First-principles data

PET-OMat-S (machine-learned potential) gives PbGe3 (P-6m2) a formation energy of 0.2 eV per atom.

LDA gives ordered AlAs0.5Sb0.5 (P3m1, #156) an electron effective mass of 0.20 electron masses.

MACE-MPA-0 (machine-learned potential) gives Ru3Co5 (Pmm2, #25) a volume of 12 Å³ per atom.

MACE-MPA-0 (machine-learned potential) predicts that hexagonal lanthanum sesquioxide ((11-20) in-plane biaxial strain of -1.5%) has an energy relative to the unstrained cell of 3.141 meV/atom and a mean in-plane stress, positive in tension of -2.052 GPa.